Task: estimate the r2SCAN result for Na2ZnGeO4 (space group Pc) (element: Na).
Answer: binding energy of the most weakly bound Na atom 4.73 eV, deintercalation potential of the least strongly bound Na atom 4.73 V, volume occupied by the most loosely bound sodium atom -2.2 Å³, M_tot(cell with one Na atom removed) − M_tot(pristine cell) 1 Bohr magnetons and initial Na extraction voltage 4.73 V